Simulation summary

[optB88-vdW//r2SCAN+rVV10] Ru(0001) (clean surface), reaction Hf(NEtMe)4 → Hf(NEtMe)3* + NEtMe* (Hf(NEtMe)4 = tetrakis(ethylmethylamido)hafnium) at a full inhibitor layer of ethanol (bound by EtOH → C2H5O* + ½ H2; 5.7 per nm²), less one molecule per cell,, 1.57 nm² supercell (remark: not checked against measurements; from a constrained structure, not a true saddle; the inhibitors move aside, over an unknown barrier): transition-state energy relative to the separated reactants = 0.15 eV, activation energy from the adsorbed state = 1.12 eV, ΔE‡ shift of the TS level by the inhibitor (inhibited − uninhibited, best site on each) = 2.46 eV
[r2SCAN+rVV10] W(110) (clean surface), reaction MoOF4 → MoOF3* + F*, 1.13 nm² supercell (remark: this method missed its lab check on barriers; a lower path may exist; other bonds change too): transition-state energy relative to the separated reactants = -4.07 eV
[r2SCAN+rVV10] a-SiO₂ with an OH site density of 4.1 sites/nm², reaction O-H* + HfCp2Me2 → O-Hf(C5H5)2Me* + CH4 (HfCp2Me2 = bis(cyclopentadienyl)dimethylhafnium) at a full inhibitor layer of acetic acid (bound by AcOH + OH* → C2H3O2* + H2O; 3.4 per nm²), less one molecule per cell,, 1.45 nm² supercell (remark: not checked against measurements; one patch of a glass that a learned potential made; the slab has a lower form): transition-state energy relative to the separated reactants = -0.04 eV, activation energy from the adsorbed state = 0.73 eV, ΔE‡ shift of the TS level by the inhibitor (inhibited − uninhibited, best site on each) = 0.69 eV, reaction energy before product desorption, relative to the separated reactants = -2.01 eV, reaction energy to the fully separated products, referenced to the separated reactants = -2.29 eV
[rev-vdW-DF2//r2SCAN+rVV10] a-TiO₂ with an OH site density of 4.1 sites/nm², reaction MoCl5 → MoCl4* + Cl* at a full inhibitor layer of (dimethylamino)trimethylsilane (bound by SiMe3(NMe2) + H* → SiC3H9* + C2H7N; 3.4 per nm²), less one molecule per cell,, 1.46 nm² supercell (remark: not checked against measurements; from a constrained structure, not a true saddle; one patch of a glass that a learned potential made): transition-state energy relative to the separated reactants = -0.56 eV, activation energy from the adsorbed state = 0.18 eV, ΔE‡ shift of the TS level by the inhibitor (inhibited − uninhibited, best site on each) = 0.54 eV
[optB88-vdW//r2SCAN+rVV10] bare TiN(100), reaction WF6 → WF5* + F* at a full inhibitor layer of bis(dimethylamino)dimethylsilane (bound by SiMe2(NMe2)2 → SiC4H12N* + C2H6N*; 1.1 per nm²), 1.78 nm² cell (remark: not checked against measurements): transition-state energy relative to the separated reactants = -2.38 eV, activation energy from the adsorbed state = 0.65 eV, ΔE‡ shift of the TS level by the inhibitor (inhibited − uninhibited, best site on each) = 0.27 eV, reaction energy before product desorption, relative to the separated reactants = -4.04 eV
[optB88-vdW//r2SCAN+rVV10] clean (110) surface of NiAl, reaction Hf(NMe2)4 → Hf(NMe2)3* + NMe2* (Hf(NMe2)4 = tetrakis(dimethylamido)hafnium) at a full inhibitor layer of aniline (bound by aniline → C6H6N* + ½ H2; 4.3 per nm²), 0.92 nm² supercell (remark: not checked against measurements; from a constrained structure, not a true saddle; its electronic state is in doubt; the inhibitors move aside, over an unknown barrier): transition-state energy relative to the separated reactants = 3.85 eV, activation energy from the adsorbed state = 4.87 eV, ΔE‡ shift of the TS level by the inhibitor (inhibited − uninhibited, best site on each) = 5.45 eV
[optB88-vdW//r2SCAN+rVV10] amorphous Si₃N₄ with surface densities of 4.3 NH₂ and 4.3 NH per nm², reaction Mo(CO)6 → MoC6O6(NH2)* (in which the surface's Si-N bond parts, with what it took from the surface in brackets) at a full inhibitor layer of acetic acid (bound by AcOH + NH2* → C2H3O2* + NH3; 4.3 per nm²), less one molecule per cell,, 1.16 nm² supercell (remark: not checked against measurements; its edge-sharing tetrahedra may be unusually reactive; one patch of a glass that a learned potential made; the slab has a lower form): transition-state energy relative to the separated reactants = 0.89 eV, activation energy from the adsorbed state = 1.66 eV, ΔE‡ shift of the TS level by the inhibitor (inhibited − uninhibited, best site on each) = -0.01 eV, reaction energy before product desorption, relative to the separated reactants = -0.72 eV
[rev-vdW-DF2//r2SCAN+rVV10] amorphous HfO2 with 6.7 OH per nm², reaction [C5HF6O2]* + HfCp(NMe2)3 → NMe2* + [C5HF6O2]Hf(C5H5)(NMe2)2* (HfCp(NMe2)3 = (cyclopentadienyl)tris(dimethylamido)hafnium) at a full inhibitor layer of hexafluoroacetylacetone (enol) (bound by Hhfac + OH* → C5HO2F6* + H2O; 2.5 per nm²), less one molecule per cell,, 1.19 nm² cell (remark: not checked against measurements; from a constrained structure, not a true saddle; one patch of a glass that a learned potential made; the reference layer relaxed to a lower form): transition-state energy relative to the separated reactants = 1.32 eV, activation energy from the adsorbed state = 2.14 eV
[optB88-vdW//r2SCAN+rVV10] a-Al₂O₃ with an OH site density of 7.2 sites/nm², reaction Mo(cht)(CO)3 → Mo(cht)(CO)2* + CO (Mo(cht)(CO)3 = tricarbonyl(cycloheptatriene)molybdenum) at a full inhibitor layer of acetylacetone (enol) (bound by Hacac + OH* → C5H7O2* + H2O; 3.6 per nm²), less one molecule per cell,, 1.11 nm² supercell (remark: not checked against measurements; a lower path may exist; an unconfirmed saddle; one patch of a glass that a learned potential made; the slab has a lower form): transition-state energy relative to the separated reactants = 1.90 eV, activation energy from the adsorbed state = 2.80 eV, ΔE‡ shift of the TS level by the inhibitor (inhibited − uninhibited, best site on each) = 1.75 eV
[r2SCAN+rVV10] CH₂-bridged OSG (SiCOH) with CH₂ at 25% of the bridging sites (modeled as Si₃₂C₁₆O₄₈H₃₂), reaction Si-C + HF → Si-F + H-C of one molecule with one Si-C bond, minimum over the sampled bonds of this type (remark: barely checked against measurements; the glass is a bond-switching model; probably about 0.2 eV too low, to judge by coupled cluster on molecules): transition state energy ETS (referenced to the free gas and pristine glass) = 1.06 eV
[optB88-vdW//r2SCAN+rVV10] clean TiSi₂(001) with the C54 structure, reaction RuCpEt(CO)2 → Ru(C5H5)(CO)2* + Et* (RuCpEt(CO)2 = dicarbonyl(cyclopentadienyl)(ethyl)ruthenium), 1.57 nm² supercell (remark: r2SCAN+rVV10 missed its lab check on barriers; a higher saddle may lie on the way; the slab has a lower form): transition-state energy relative to the separated reactants = -1.38 eV
[r2SCAN on r2SCAN+rVV10 geometries] organosilicate glass (SiCOH) in porous form (methyl:Si = 2:3, cell formula Si₂₇C₁₈O₄₅H₅₄), reaction Si-O + HBr → Si-Br + H-O of one molecule with one Si-O bond, attack on Si bonded to 3 O and 1 C, cleaving one typical 1.62 Å bond to O that bridges 2 Si at 141° (remark: barely checked against measurements; the glass is a bond-switching model; probably about 0.2 eV too low, to judge by coupled cluster on molecules): transition state energy ETS (referenced to the free gas and pristine glass) = 1.28 eV, energy barrier relative to the most stable pre-reaction complex at the bond = 1.48 eV
[r2SCAN+rVV10] hydroxylated m-ZrO₂(-111) with 4.5 × 10¹⁴ bridging OH/cm², reaction O-H* + MoO2Cl2 → O-MoO2Cl* + HCl at a full inhibitor layer of acetylacetone (enol) (bound by Hacac + OH* → C5H7O2* + H2O; 3.0 per nm²), less one molecule per cell,, 1.33 nm² supercell (remark: not checked against measurements; from a constrained structure, not a true saddle; the reference layer relaxed to a lower form): transition-state energy relative to the separated reactants = -1.66 eV, ΔE‡ shift of the TS level by the inhibitor (inhibited − uninhibited, best site on each) = 0.51 eV
[rev-vdW-DF2 on r2SCAN+rVV10 geometries] H-containing amorphous SiOCN (11 at.% H, simulated as Si₄₀O₄₀N₁₈C₁₀H₁₄), reaction Si-N + HCl → Si-Cl + H-N of one molecule with one Si-N bond, 3 typical bonds, averaged (remark: barely checked against measurements; the glass is a bond-switching model; probably about 0.2 eV too low, to judge by coupled cluster on molecules; many such bonds gave no path; at some sites the attacked bond doesn't fully break): transition state energy ETS (referenced to the free gas and pristine glass) = 1.44 eV, energy barrier relative to the most stable pre-reaction complex at the bond = 1.40 eV
[r2SCAN+rVV10] bare Cu(111), reaction RuO4 → RuO3* + O* at a full inhibitor layer of methanethiol (bound by MeSH → CH3S* + ½ H2; 6.1 per nm²), 1.48 nm² cell (remark: not checked against measurements): transition-state energy relative to the separated reactants = -1.33 eV, ΔE‡ shift of the TS level by the inhibitor (inhibited − uninhibited, best site on each) = 1.48 eV, reaction energy before product desorption, relative to the separated reactants = -2.14 eV
[r2SCAN+rVV10] disordered RuO₂ on Ru(0001) with an OH density of 3.8 nm⁻² (ruthenium native-oxide model), reaction Ru(EtCp)2 → C14H17Ru* + H* (by C-H scission; Ru(EtCp)2 = bis(ethylcyclopentadienyl)ruthenium) at a full inhibitor layer of (dimethylamino)trimethylsilane (bound by SiMe3(NMe2) + H* → SiC3H9* + C2H7N; 2.5 per nm²), 1.57 nm² supercell (remark: not checked against measurements; from a constrained structure, not a true saddle; one patch of a glass that a learned potential made): transition-state energy relative to the separated reactants = 1.78 eV, activation energy from the adsorbed state = 2.49 eV, ΔE‡ shift of the TS level by the inhibitor (inhibited − uninhibited, best site on each) = 1.84 eV
[PBE0-D3(BJ) on r2SCAN+rVV10 geometries] hydrogenated amorphous silicon carbonitride (SiCN:H) with 21% H (modelled as Si46N32C26H28), reaction Si-C + HF → Si-F + H-C of one molecule with one Si-C bond, mean over 3 typical bonds (remark: barely checked against measurements; the glass is a bond-switching model; this glass's gap and easiest reactions may be those of defects; probably about 0.2 eV too low, to judge by coupled cluster on molecules; many such bonds gave no path): transition state energy ETS (referenced to the free gas and pristine glass) = 1.13 eV, energy barrier relative to the most stable pre-reaction complex at the bond = 1.23 eV
[r2SCAN+rVV10] H-containing amorphous SiBCN (8 at.% H, simulated as Si₂₈B₂₄N₅₄C₈H₁₀), reaction B-N + H2 → B-H + H-N of one molecule with one B-N bond, for one 1.55 Å B–N bond chosen for a low-energy transition state, attacked B bonded to 3 N, leaving N bonded to 2 B and 1 Si at 105° and 118° to that bond (remark: barely checked against measurements; the glass is a bond-switching model; this glass's gap and easiest reactions may be those of defects; probably about 0.2 eV too low, to judge by coupled cluster on molecules): transition state energy ETS (referenced to the free gas and pristine glass) = 0.64 eV, energy barrier relative to the most stable pre-reaction complex at the bond = 0.79 eV
[r2SCAN+rVV10] wz-CoO(0001) with 5.7 bridging OH nm⁻², as a model of the native oxide on cobalt, reaction [C4H9S]* + Ru(EtCp)2 → EtCp* + [C4H9S]Ru(EtCp) (Ru(EtCp)2 = bis(ethylcyclopentadienyl)ruthenium) at a full inhibitor layer of butanethiol (bound by BuSH + OH* → C4H9S* + H2O; 5.7 per nm²), less one molecule per cell,, 1.40 nm² supercell (remark: not checked against measurements; from a constrained structure, not a true saddle): transition-state energy relative to the separated reactants = 5.92 eV, activation energy from the adsorbed state = 6.53 eV